Calculated properties

## SiO2(101) (α-cristobalite, single SiOH: 4.9 nm⁻²), C atom (in a molecule with no bond to the surface; bonded to O and Co; one of 2 alike) of intact adsorbed CoCp(CO)2, surface coverage 0.61 nm⁻²
r2SCAN ΔSCF on r2SCAN+rVV10 geometries results
remark: not checked against measurements
core-level C 1s binding-energy shift (relative to C bonded to O and Co in gaseous CoCp(CO)2): 0.37 eV
initial-state part of the C 1s shift (relative to C bonded to O and Co in gaseous CoCp(CO)2): 0.99 eV
final-state (screening) part of the C 1s shift (relative to C bonded to O and Co in gaseous CoCp(CO)2): -0.62 eV